bare iridium (111) substrate, loss peak (mostly the Si-H stretch of SiH bonded to Cl and two Ir) in the infrared difference spectrum (after less before, reacting groups only, field normal to the surface, 20 cm-1 line width) of the step SiH2Cl* → SiH2* + Cl* (earlier: SiH2Cl2 dissociates at its bond to Cl), 1.0 nm² per periodic cell by r2SCAN+rVV10 (remark: not checked against measurements; one H had left the Si atom beforehand, which the equation doesn't show; the product may have lower forms) → infrared (IR) absorption intensity lost per simulation cell, as for one line of the same height 8.3 km/mol
α-cristobalite SiO2(101) with 4.9 single silanols per nm², loss peak (mostly the umbrella of CH3 bonded to Si) in the infrared difference spectrum (after less before, reacting groups only, field normal to the surface, 20 cm-1 line width) of the step O-SiMe3* + Si2Cl6 → O-Si(SiCl3)Cl2* + SiMe3Cl (earlier: SiMe3(NMe2) binds at O-H and loses NMe2 as HNMe2; SiCl3 = trichlorosilyl), 1.6 nm² cell by r2SCAN+rVV10 (remark: not checked against measurements; the product may have lower forms) → infrared (IR) absorption intensity lost per simulation cell, as for one line of the same height 16 km/mol
amorphous InGaZnO4 with 6.9 OH/nm², loss peak (mostly the O-H stretch of OH bonded to Ga and In; the higher in wavenumber of 2 such) in the infrared difference spectrum (after less before, reacting groups only, field normal to the surface, 20 cm-1 line width) of the step O-H* + AlMe3 → O-AlMe2* + CH4, 1.2 nm² per periodic cell by r2SCAN+rVV10 (remark: not checked against measurements; one small patch, and a learned potential made the glass; the product may have lower forms) → infrared (IR) absorption intensity lost per simulation cell, as for one line of the same height 5.2 km/mol